compound, space group, functional, remark, result
Ca2Mn2N3, "C2/m, monoclinic", r²SCAN, "metallic, and in good metals electrons carry most of the heat", "bulk-to-shear modulus ratio 1.70; speed of longitudinal sound waves 6.84 km s⁻¹; transverse sound velocity 3.93 km s⁻¹; mean sound velocity vm 4.36 km s⁻¹; ΘD 548 K; κph,min 1.5 W/m·K"
TiCoIrGa, F-43m, r²SCAN, -, DOS(EF) 0.30 per eV per atom
C14H30CoN2O16, "P-1, triclinic", r2SCAN+U+rVV10, -, calculated bandgap energy 3.15 eV
PuMgNi2As2, "P-3m1, trigonal", r²SCAN, -, Pu-site μ_spin magnitude (incl. SOC) 4.55 μB